First-principles data

Compound	Method	Remark	Result
In₁₇As₂₂Se₂₄S₃₇ glass (at.%)	r2SCAN with HSE06's shift	a learned potential made the glass	refractive index n at λ = 1550 nm 2.639
Ge₃₂Se₄₃S₂₅ glass (at.%)	r2SCAN with HSE06's shift	a learned potential made the glass	refractive index n at λ = 1550 nm 2.274
(Al₂O₃)₀.₅₄(Ta₂O₅)₀.₃(Nb₂O₅)₀.₁₆ glass	r²SCAN	a learned potential made the glass	static k value 12.3
Si₅₇N₃₇H₆ glass (2.609 g/cm3)	r2SCAN+rVV10	a learned potential made the glass	modulus of elasticity 166 GPa; average bond distance 1.958 Å; formation energy E_f -0.541 eV per atom; pressure P -1.7 GPa
Ge₁₅Te₇₈Se₇ glass (at.%)	r2SCAN+rVV10	a learned potential made the glass	ρ 5.459 g/cm³; modulus of elasticity 19.5 GPa; mean coordination number ⟨r⟩ 2.43; average bond distance 2.706 Å; formation energy E_f 0.0617 eV per atom
amorphous Al36Zr29Hf18Si17 oxide	r2SCAN+rVV10	a learned potential made the glass	ρ 5.006 g/cm³; modulus of elasticity 126 GPa; mean cationic coordination number ⟨CN⟩ 5.36; average bond distance 1.965 Å; formation energy E_f -3.38 eV per atom
amorphous Zn70Sn30 oxide	r²SCAN	a learned potential made the glass	static k value 14.1
(Bi₂O₃)₀.₅₁₅(WO₃)₀.₄₈₅ glass	r2SCAN+rVV10	a learned potential made the glass	ρ 7.783 g/cm³; modulus of elasticity 43.4 GPa; mean cationic coordination number ⟨CN⟩ 5.53; average bond distance 2.184 Å; formation energy E_f -1.77 eV per atom